HSE06 run on oxygen interstitial in low-density a-InGaZnO4 with a density of 5.53 g cm⁻³, at a site where it rests at charge 0 as a peroxide ion, with O bonded to Zn at 2.06 Å, Ga at 2.28 Å, In at 2.38 Å, and O bonded to Zn at 2.01 Å, In at 2.19 Å (remark: a learned potential made the glass; not checked against measurements, and a related check on crystals missed; the RPA puts such levels lower in energy; one site in one model) finished: (0/−2) defect level below the bottom of the conduction band = 0.87 eV